formula  symmetry  system  method  volume [Å³/atom]
PbSi3C3Sn  Pm  +1% biaxial strain in the (001) plane  r2SCAN+rVV10  16.0
Zn3SnS2Se2  Cmmm  -  r2SCAN+SOC  19.5
InGa3AsBi3  Amm2, No. 38  -  BEEF-vdW  33.5
MgZnAl  I4mm, No. 107  -  PET-MAD-S 1.6 (machine-learned potential)  17.1